First-principles data

CoIr2Zr (#123), -2.4% biaxial strain in the (100) plane; DFT (LDA); cell volume per atom: 13.7 Å³/atom
Au4Pt4Zr (#139); EAM (force field); C44: 33.30 GPa; Poisson's ratio (Hill): 0.444; polycrystalline longitudinal sound velocity: 3.327 km/s; transverse sound velocity v_t of the polycrystalline aggregate: 1.052 km/s; Θ_D (elastic): 138.7 K
BiZr6Ti (#147); r²SCAN+D3(BJ)-ATM; cell volume per atom: 22.3 Å³/atom
Ni3PdFe3Mn (#44); DFT-PBEsol; N(E) within ~0.2 eV of E_F: 0.976 states/eV per atom; electron spin polarization in an energy window around E_F: -4.67 %; maximum site-projected spin moment: 2.741 μB
C14H9I (#62), at 3 GPa; rVV10 (remark: without LO-TO splitting); maximum zone-center phonon frequency (no LO-TO splitting): 3148 cm-1
SnAgGe2Te4 (#10), +1.5% uniaxial strain along [010]; DFT (r2SCAN); cell volume per atom: 27.3 Å³/atom
C6H5FN2 (#2), at 4.5 GPa; HSE06+D3(BJ); calculated band gap E_g: 4.24 eV
AlHgCsF6 (#149); hybrid DFT (HSE06); conduction-band effective mass: 0.81 m₀
Cr3Ni2 (P4/mmm); DFT-PBEsol (remark: doubtful); G_H: 65.83 GPa; VRH-averaged elastic modulus E: 176.7 GPa; C11: 248.8 GPa; C12: 192.2 GPa; C13: 168.6 GPa; C33: 182.4 GPa
Fe6PtPd (#187); PBEsol+SOC; calculated band gap E_g: 0.00 eV
Y8Te3 (#12), +2% biaxial strain in the (100) plane; DFT (r2SCAN); cell volume per atom: 30.8 Å³/atom
C8H10P2 (#14); PBEsol+D3(BJ); calculated minimum vertical band gap: 3.572 eV